With DD-PBE0 on HSE06 geometries, we obtain for a Cl-for-O substitution in cubic Y$_2$O$_3$ (#206) (charge -1, spin 1, about C1 symmetry, nucleus: Y with 6 O at 2.27 to 2.33 Å, 3.62 Å from the atom with the most spin) (remark: hardly checked against measurements for such a metal; the orbital term is left out, and may be large; the isotropic part lacks core polarization) an isotropic part of the ⁸⁹Y hyperfine tensor of -11.8 MHz and an axial component b of the ⁸⁹Y hyperfine tensor (where A∥ = a + 2b) of -0.75 MHz.